Task: estimate the LAK on r2SCAN geometries result for an O atom (neighbours Zn at 1.95 Å (which has 3 O), Zn at 2.06 Å (4 O), In at 2.14 Å (6 O), In at 2.14 Å (5 O); 2.73 Å from the defect) at an O vacancy (charge +1; the missing O was bonded to 2 In, 1 Ga and 1 Zn; nearest metals Ga at 1.7 Å, Zn at 2.0 Å, In at 2.5 Å, In at 2.9 Å and Ga at 3.2 Å) in amorphous InGaZnO4 with a low mass density of 5.53 g cm⁻³ (remark: a learned potential made the glass; this form is never the stable one in HSE06).
Answer: s-orbital spin population in the atom's PAW sphere 0.006 electrons and p component of the local spin magnetization in the PAW sphere 0.050 electrons